Calculated properties

compound & symmetry & system & theory & calculated absorption onset offset E$_{onset}$ − E$_{g}$ including SOC [eV] & index of refraction at λ = 589 nm with spin–orbit interaction & birefringence at 589 nm with SOC \\
\hline
monoclinic Ga$_{5}$As$_{5}$H$_{5}$IBr$_{4}$ & Cm, No. 8 & gap: HSE06, wavelength: 589, thickness: 500 & an independent-particle absorption spectrum with spin-orbit coupling (r²SCAN, with HSE06's shift) & 0.35 & 2.61 & 0.461 \\
monoclinic Cs$_{8}$Cd$_{9}$Te$_{15}$ & Cm, No. 8 & gap: HSE06, wavelength: 589, thickness: 500 & an independent-particle absorption spectrum with spin-orbit coupling (r²SCAN, with HSE06's shift) & 0.24 & 2.66 & 0.133 \\